Calculated properties

According to hybrid DFT (HSE06), BaPdO3 (barium palladium oxide) (P63mc) has a CBM effective mass of 1.47 m₀.

At the DFT-PBEsol level, ordered RuGa0.5Al0.5 (P4/mmm) (remark: without LO-TO splitting) shows a highest-frequency Γ mode without LO–TO splitting of 327 1/cm.